* carborundum (space group F-43m, #216), tungsten on the silicon sublattice at the Si-core Lomer dislocation, Burgers vector 1/2⟨110⟩, line along ⟨110⟩, glide plane (001), core structure: 5/7 ring, one defect per 12.3 Å of line: r2SCAN (remark: this method missed its lab check in Si; the crystal between the cell's cores is strongly sheared) binding energy to the dislocation (positive = attractive) for a mid-gap Fermi level, charge state +2 at the core and +1 in the bulk 1.36 eV, Eb to the dislocation (q = +2, Eb > 0 attractive) 1.40 eV, Eb to the dislocation (q = +1, Eb > 0 attractive) 1.39 eV, Eb to the dislocation (q = 0, Eb > 0 attractive) 1.50 eV
* Cu (space group Fm-3m), adsorbed atomic I on the (111) surface, unreconstructed, with the A step (close-packed, with a square microfacet), on the vicinal (557) surface with terraces 12.4 Å wide, one I per 7.6 Å of step, with I in the terrace's middle, in an fcc hollow, bonded to 3 Cu of the terrace: PBEsol vertical distance above the unrelaxed terrace plane 2.15 Å, closest I-Cu contact 2.62 Å
* trisilicon tetranitride (space group P31c, #159), α-Si3N4-type, (0001)[-12-10] shear, other stresses relaxed: r2SCAN (remark: the indices depend on the axes' setting, which may be turned 180° about c from the usual one) ε⊥ (normal to the slip plane) at shear strain γ = 1.4% 0.0 %, ε⊥ (normal to the slip plane) at shear strain γ = 3.5% 0.0 %, ε⊥ (normal to the slip plane) at shear strain γ = 7% -0.1 %, ε⊥ (normal to the slip plane) at shear strain γ = 10.5% -0.3 %, ε⊥ (normal to the slip plane) at shear strain γ = 14% -0.6 %, ε⊥ (normal to the slip plane) at shear strain γ = 17.5% -0.9 %
* amorphous InGaZnO4 (bare surface), etch step *GaF + HF(g) → *GaF-F + H (on 1 O), where F is shared with In (HF splitting its H-F bond; once the site has reacted with 1 HF), at a site with one Ga that starts bonded to O at 1.87, O at 1.89, O at 1.90, O at 1.94 and F at 2.20 Å, 1.16 nm² cell: RPBE//r2SCAN+rVV10 (remark: not checked against measurements; one patch of a glass that a learned potential made; the reference surface relaxed to a lower form) binding energy of the reactant to the surface (negative if bound) -0.36 eV
* lone Bi adatom on stepped Hf(0001) at the B step (triangular microfacet): PBEsol (remark: the same calculation in r2SCAN+rVV10 missed its lab check on metal adatoms) adsorption energy at the base of the step, with respect to an isolated atom (negative means binding) -4.882 eV
* (010)-oriented NiSi (Pnma axes, b shortest) with 14.2 oxygen atoms per square nanometer adsorbed on its previously bare surface, removal of one surface atom as NiO(g), 1.13 nm² slab cell: RPBE//r2SCAN+rVV10 (remark: not checked against measurements; a rebuilt layer, which a real surface needn't reach; an upper bound; the starting surface has a lower form) removal energy of the most easily removed site found, with surface species providing any ligands 6.54 eV
* surface-hydroxylated m-ZrO2(-111) (4.5 OH_br/nm²), surface Zr atom (bonded to 6 O; 1.8 Å below the adsorbate-free surface's top heavy atom) beside reacted Hf(NEt2)4 (turned into C16H41HfN4 (with H from the slab, on O)), surface coverage 0.56 nm⁻²: r2SCAN+rVV10 (remark: other products may be lower) min. Zr-O bond distance 2.09 Å, maximum bond distance r_max(Zr–O) 2.15 Å
* hydroxylated hexagonal La2O3(0001) surface with 10.0 OH/nm², reaction O-H* + O-AlMe2* → (O)2AlMe* + CH4 (later ligand exchange; following O-H* + AlMe3 → O-AlMe2* + CH4; the grafted Al is bonded to one O and one OH of the surface), in-plane supercell area 1.20 nm²: r2SCAN+rVV10 (remark: other bonds change too) zero-point energy correction to the activation energy -0.01 eV
* ordered Hf0.5Zr0.5O2 (space group Pc, #7), C_O–C_O, polar orthorhombic phase, Hf and Zr in alternate (001) planes, charge +4, at a 4-fold site of O, C1 symmetry, local vibrational mode: the highest of 4, shared by the defect's C and C: r2SCAN (remark: its lab check passed, but had no case like this; the structure may be metastable in r2SCAN) ¹²C→¹³C isotope shift of the harmonic frequency with both defect C atoms substituted -58.2 cm^-1
* amorphous In-Zn oxide (In:Zn = 5:1), O atom (bonded to 4 In; 2.30 Å from the defect) at an O vacancy (charge +2; the missing O was bonded to 3 In; nearest metals In at 2.3 Å, In at 2.5 Å, In at 3.0 Å, In at 3.6 Å and In at 3.7 Å): HSE06 on r2SCAN geometries (remark: such values missed their lab check; a learned potential made the glass; includes a lasting rearrangement of the glass) NQCC C_Q for ¹⁷O 4.20 MHz
* non-crystalline In–Ga–Zn oxide with [In]:[Ga]:[Zn] = 5:1:3, O atom (neighbours Ga at 1.97 Å (which has 5 O), Zn at 2.04 Å (4 O), In at 2.09 Å (5 O), In at 2.33 Å (7 O)), no defects, quench #5, broadening = 1 eV, energy calibrated to expt. ZnO peak: r2SCAN with half a core hole (remark: such values missed their lab check; a learned potential made the glass) O K-edge absorption onset at a cross section of 0.25 Mb 531.49 eV, centroid energy of the O K-edge absorption spectrum between 528 and 548 eV 538.96 eV, 1st peak energy in O K-XANES (of 3 peaks) 533.2 eV, O K-edge absorption peak energy (2nd of 3 peaks) 535.8 eV, energy of the 3rd of 3 peaks in the O K-edge XAS spectrum 541.2 eV
* hydroxylated α-Al2O3(0001), with 15.3 bridging OH per nm², surface O atom (bonded to H and 2 Al, and to W of the adsorbate; donating 2 H bonds to O; level with the adsorbate-free surface's top heavy atom; one of 2 alike) beside the adsorbed product of the step O-H* + W(NtBu)2(NMe2)2 → O-W(NtBu)2(NMe2)* + HNMe2, coverage 0.73 per nm²: PBEsol ΔSCF on r2SCAN+rVV10 geometries (remark: its lab check passed, but had no case like this; the product may have lower forms) O 1s core ionization energy (relative to the vacuum level of the surface with no adsorbate, calibrated using one experimental peak) 535.50 eV, O 1s relative binding energy (substrate line set to zero) 1.16 eV
* cubic Y2O3 (space group Ia-3), Bi on Y's site, on the Y site with 6 O neighbours at a mean 2.28 Å, net spin 1 μB at charge -1 and 0 μB at charge -2, in a metastable form at charge -1: r2SCAN (remark: one charge is never the lowest (negative U); such energies were too low in their lab check) vertical optical ionization energy, electron to the conduction band, initial charge state -2 2.00 eV
* amorphous phase of Al3O3N, reaction Al-O + NH3 → Al-NH2 + H-O of one molecule with one Al-O bond, at one 1.78 Å bond picked for a low transition state and for a low product, with the attacked Al bonded to 4 O and 1 N, and the leaving O to 3 Al at angles of 131° and 134° to the bond: rev-vdW-DF2 on r2SCAN+rVV10 geometries (remark: barely checked against measurements; a learned potential made the glass; other bonds change too; probably about 0.2 eV too low, to judge by coupled cluster on molecules; the search is unsure in glasses with a metal; includes the molecule's move from another atom, where it may react more easily; the attacked bond doesn't fully break) E_act with respect to the molecule's most favorable state next to the bond 0.77 eV
* α-cristobalite SiO2(101) with 4.9 single silanols per nm², reaction O-WCl5* + NH3 → O-WCl4(NH2)* + HCl (co-reactant's ligand exchange; following O-H* + WCl6 → O-WCl5* + HCl; the grafted W is bonded to one O of the surface), 1.63 nm² cell: r2SCAN+rVV10 length of the newly formed W–N bond in the product 1.93 Å, length of the newly formed H–O bond in the product 0.97 Å
* amorphous phase of Al2SiO5, reaction Al-O + H2 → Al-H + H-O of one molecule with one Al-O bond, at a typical 1.74 Å bond making Al–O–Al angles of 100° and 129°, target Al bonded to 4 O, leaving O to 3 Al: r2SCAN+rVV10 (remark: a learned potential made the glass) zero-point contribution to the precursor-state energy (referenced to the gas-phase molecule and pristine glass) 0.21 eV
* the reaction CH3CH2I* → C2H5* + I* on Ru(0001) precovered with 9.8 O per nm², 1.02 nm² cell: harmonic transition-state theory on r2SCAN+rVV10//rev-vdW-DF2 (remark: the same calculation in rev-vdW-DF2 missed its lab check on clean surfaces' barriers; a structure isn't fully relaxed) log10(k1/s⁻¹), forward step, T = 200 °C 8.6, log10(k1/s⁻¹), forward step, T = 300 °C 9.5, log10(k1/s⁻¹), forward step, T = 400 °C 10.1
* ordered Ga0.75Al0.25P (space group P-43m, #215), point defect Ir_Ga, chemically ordered alloy: HSE06 (remark: a lower state may be missing) luminescence band width at room temperature for capture of an electron by the defect with charge +1 0.27 eV
* reactant complex of the gas-phase reaction Ru(C2H5)Cp(CO)2 + SiF(OH)(OSiH3)2 → Ru(OSiF(OSiH3)2)Cp(CO)2 + C2H6, singlet; second reactant: a molecular model of a silanol beside a fluoride; surface modeled: silica: r2SCAN-D4//ωB97X-D3(BJ) (remark: not checked against measurements) enthalpy minus the summed enthalpies of the isolated reactants, all at 298 K -25.3 kJ mol⁻¹
* amorphous In-Ga-Zn oxide (In:Ga:Zn = 1:3:2), In atom (bonded to 6 O at 2.07 to 2.32 Å), defect-free, quenched sample 8: HSE06 on r2SCAN geometries (remark: such values missed their lab check, which had only other elements; a learned potential made the glass) QCC C_Q for In-115 -208 MHz
* titanium disilicide (space group Fddd, #70), vacancy-mediated migration of K, substituting for Si, as a complex with a vacant Si site, axes ordered a < b < c: PBEsol on r2SCAN geometries (remark: the same calculation in r2SCAN missed its lab check) activation energy of diffusion at a fixed vacancy concentration 0.30 eV
* AlH2(CH3O)/D0_23-ZrAl3(110) (Al-terminated): detailed balance with unit sticking on r2SCAN+rVV10//rev-vdW-DF2 (remark: the same calculation in rev-vdW-DF2 missed its lab check on binding energies) common logarithm of the desorption rate coefficient k_des in s⁻¹ at 200 °C -11.2, common logarithm of the desorption rate coefficient k_des in s⁻¹ at 300 °C -6.2, common logarithm of the desorption rate coefficient k_des in s⁻¹ at 400 °C -2.7
* 2H-stacked WSe2 (P63/mmc) in which phosphorus substitutes for 2.08% of the selenium atoms (impurity density 6.7×10²⁰ cm⁻³), bulk layered host at its undoped r2SCAN+rVV10 lattice constants, regularly spaced neutral dopants, without spin-orbit effects: r2SCAN on r2SCAN+rVV10 geometries (remark: not checked against measurements; the sampled k-points may miss some valleys) height of the valence-band maximum (VBM) above the Fermi energy 0.286 eV, depth of EF below the CB edge 1.338 eV
* otherwise hydrogen-covered silicon (110) face, band of the bend of SiH bonded to three Si (2 modes per cell) at the reacting site after the step Cl* + H* → HCl(g) (at two top atoms that face each other across a trough (Ge-Cl and Ge-H)), 1.3 nm² per periodic cell: r2SCAN+rVV10 (remark: the product may have lower forms) harmonic vibrational frequency of the band's lowest mode 622 cm^-1, ν̃_harm of the band's highest-wavenumber component 630 cm^-1